Computed values

Within r2SCAN, AlTi2VO6 in R3 is found to have a largest atomic magnetic moment of 1.82 μ_B, a magnetisation μ_0M of 0.00 T and a FM stabilisation energy against the most favourable competing order of -9.1 meV per magnetic atom. Ba4Mn4MoO3(PO4)(P2O7)3 in P1, triclinic was studied in r²SCAN+U, where its largest atomic magnetic moment equals 4.21 μ_B, its magnetisation μ_0M equals 0.00 T and its FM stabilisation energy against the most favourable competing order equals -15.1 meV per magnetic atom. Within r2SCAN, MnAl35ON35 in P3m1, trigonal (remark: the magnetic order is undecided) is found to have a largest atomic magnetic moment of 3.80 μ_B, a magnetisation μ_0M of 0.08 T and a FM stabilisation energy against the most favourable competing order of -1 meV per magnetic atom. B2 CoGa in Pm-3m, cubic was studied in r2SCAN, where its largest atomic magnetic moment equals 0.72 μ_B, its magnetisation μ_0M equals 0.00 T, its absolute spin polarisation at the Fermi level equals 0.00 % and its FM stabilisation energy against the most favourable competing order equals -38.6 meV per magnetic atom. Within r²SCAN+U, CsVO2 in P212121 is found to have a largest atomic magnetic moment of 1.36 μ_B, a magnetisation μ_0M of 0.00 T and a FM stabilisation energy against the most favourable competing order of -15 meV per magnetic atom. MnTa3O6 in P6322, hexagonal was studied in r2SCAN, where its largest atomic magnetic moment equals 4.25 μ_B, its magnetisation μ_0M equals 0.46 T, its absolute spin polarisation at the Fermi level equals 24 % and its FM stabilisation energy against the most favourable competing order equals 5 meV per magnetic atom. Within r2SCAN, Y7Ir16SbO48 in P-31m is found to have a largest atomic magnetic moment of 0.61 μ_B, a magnetisation μ_0M of 0.00 T and a FM stabilisation energy against the most favourable competing order of -8 meV per magnetic atom. LiCo3O6 in C2/m, monoclinic was studied in r2SCAN, where its largest atomic magnetic moment equals 0.76 μ_B, its magnetisation μ_0M equals 0.00 T and its FM stabilisation energy against the most favourable competing order equals -8 meV per magnetic atom.